First-principles data

Within DFT (r2SCAN), the (001) Ba4 Ir9 Rh14 Tb8 surface [P2/m] (alternate slab termination) is found to have a surface energy σ of 0.47 J/m².
Cd2 Mg1 S4 Zn1 [I$\bar{4}$] was studied in r2SCAN+rVV10, where its magnetization M equals 0.00 μ_B/atom.
The point defect P$_\text{S}$ in Ag1 Be1 Na1 S4 Si1 [I$\bar{4}$] was studied in r2SCAN, against HSE06's band edges, where its energy of the defect's acceptor level (E$_{VBM}$ = 0) equals 1.37 eV, its depth of the deepest CTL from the closest band edge equals 1.37 eV, its acceptor PL peak energy equals 1.54 eV and its classical barrier for nonradiative carrier capture equals 0.98 eV.
Within DFT (r2SCAN), Al12 Au5 Si1 [C2/m] is found to have a formation energy of -0.41 eV atom⁻¹.